Task: estimate the PBEsol+DMFT result for Co2C (Pnnm).
Answer: highest long-lived on-site d-electron moment in the paramagnetic (PM) phase 0.195 μB, highest instantaneous on-site magnetic moment of the d electrons 1.446 μB and quasiparticle mass enhancement 1.489